Task: estimate the RPBE on r2SCAN geometries result for Ru substituting for Ti at the cation-centred (111) coherent twin boundary in titanium(III) nitride [Fm-3m, #225] (remark: not checked against measurements).
Answer: segregation energy at the site closest to the fault plane (negative = bound) -0.293 eV

Task: estimate the PBEsol ΔSCF on r2SCAN+rVV10 geometries result for an F atom (bonded to C; F-C 1.36 Å; one of 4 alike) of intact adsorbed hexafluorobutadiene on clean Cu(111) (coverage 1.14 per nm²) (remark: not checked against measurements).
Answer: F 1s core-electron binding energy (CEBE) shift vs. isolated C4F6 (F attached to C, 1.31 Å from the adjacent heavy atom), with the work function of the surface without adsorbate added -3.96 eV

Q: What does LAK on r2SCAN geometries give for a Ga atom (neighbours O at 1.78, 1.81 and 1.90 Å; nearest metal Zn at 2.77 Å; 1.73 Å from the defect) with the most spin in its sphere at an O vacancy (charge +1; the missing O was bonded to 2 Ga and 1 Zn; nearest metals Ga at 1.7 Å, Ga at 1.8 Å, Zn at 2.0 Å, In at 3.7 Å and Zn at 3.8 Å) in amorphous InGaZnO4 (remark: a learned potential made the glass; this form is never the stable one in HSE06)?
A: The site-projected s spin magnetisation (PAW sphere) is 0.057 electrons, the α minus β p-electron population in the atom's PAW sphere is 0.077 electrons and the nd↑ − nd↓ in the atom's PAW sphere is 0.008 electrons.

Q: What does LAK + Boltzmann transport with a constant mean free path give for YRu2P2 [I4/mmm, #139] (r2SCAN structure) (remark: the same calculation in r2SCAN missed its lab check)?
A: The apparent carrier density 1/(e·abs(⟨RH⟩)) at 295 K is 1.48 ×10²² cm⁻³ and the Hall mobility at 295 K normalized to a 1 nm mean free path is 2.62 cm² V⁻¹ s⁻¹.

Task: estimate the rev-vdW-DF2//r2SCAN+rVV10 result for the reaction BH3(g) → BH2* + H* (dissociative adsorption) at neighbouring atoms of two dimers in one row (bare Si and bare Si) on clean silicon (001) surface with a 2×1 reconstruction (2.36 nm² cell) (remark: r2SCAN+rVV10 missed its lab check on barriers; a higher saddle may lie on the way; the path was followed in a higher electronic state; the saddle covers only a later part of the step).
Answer: Ea from the adsorbed state 0.69 eV, apparent activation energy (TS relative to the separated reactants) -1.26 eV and reverse activation energy 0.41 eV

Task: estimate the optB88-vdW//rev-vdW-DF2 result for CH4 adsorbed on Ir(211) (remark: the same calculation in rev-vdW-DF2 missed its lab check on binding energies).
Answer: adsorption free energy in the harmonic approximation at 200 °C and 10 Pa 0.68 eV, adsorption free energy in the harmonic approximation at 300 °C and 10 Pa 0.86 eV and adsorption free energy in the harmonic approximation at 400 °C and 10 Pa 1.04 eV

Task: estimate the r2SCAN+rVV10//rev-vdW-DF2 result for the reaction CH3* → CH2* + H* on Al/Co-terminated CoAl(110) (remark: the same calculation in rev-vdW-DF2 missed its lab check; the slab's lower magnetic state isn't used).
Answer: ETS − EIS, with the adsorbed reactant as initial state 0.43 eV

Q: What does transition-state theory with Eckart tunneling on ωB97M-V//ωB97X-D3(BJ) give for SiH3N(CH3)2 + SiH2Cl2 → CH3N(CH3)SiH2SiHCl2 + H2 (silylation, gas phase) (remark: not checked against measurements)?
A: The log10(k∞/k_coll) at 100 °C is -36.9, the log10(k∞/k_coll) at 200 °C is -30.5, the log10(k∞/k_coll) at 300 °C is -26.2 and the log10(k∞/k_coll) at 400 °C is -23.2.

Q: What does r2SCAN on HSE06 geometries give for a copper dopant on a silicon site in 4H-carborundum (4H polytype, charge -2, spin 1/2, on the hexagonal site of Si, about Cs symmetry, nucleus: Si with 4 C at 1.85 to 1.91 Å, 3.05 Å from the atom with the most spin, mean of 2 alike)?
A: The N↑ − N↓ in the atom's Voronoi cell is 0.013 electrons.

Q: What does scalar-relativistic PBE0 give for an isolated neutral Mg–Xe atom pair (lowest electronic state found, relative to the separate atoms) (remark: not checked against measurements)?
A: The pair interaction energy at an interatomic distance of 0.5 Å is 1233.8 eV, the pair interaction energy at an interatomic distance of 0.6 Å is 734.4 eV, the pair interaction energy at an interatomic distance of 0.7 Å is 456.2 eV, the pair interaction energy at an interatomic distance of 0.8 Å is 284.4 eV, the pair interaction energy at an interatomic distance of 0.9 Å is 182.1 eV and the pair interaction energy at an interatomic distance of 1 Å is 121.5 eV.

Task: estimate the r2SCAN-D4//ωB97X-D3(BJ) result for gaseous CF3CF=CH2 (name: 2,3,3,3-tetrafluoropropene) (remark: not checked against measurements; the ion is at best metastable).
Answer: vertical photodetachment energy of the anion 0.65 eV

Q: What does r2SCAN with HSE06 band edges + a polaron self-interaction correction give for a zinc dopant on an aluminum site in ScAl7N8 [Cm, #8] (an ordered alloy, on the 2a site with 4 N neighbours at a mean 1.91 Å) (remark: the host's gap may be too narrow; this method missed its lab check)?
A: The transition level ε(0/−) measured from the VBM is 1.32 eV and the transition level ε(0/−) measured down from the CBM is 4.03 eV.